MgInAlO4 (space group R3m), (11-20) surface, 4.9 Å film by DFT-PBE -> electron affinity χ 3.75 eV
YNbO4 (space group P2/c), (001)-oriented surface, 10.5 Å slab by DFT-PBEsol -> electron affinity χ 3.74 eV
Sb6SSe4Te4 (space group Cm), sheet, 1 layer by DFT (LDA) (remark: doubtful) -> electron affinity χ 4.90 eV
CsI3 (space group Pnma), (001)-oriented surface, 15.1 Å slab by DFT (LDA) -> electron affinity χ 4.27 eV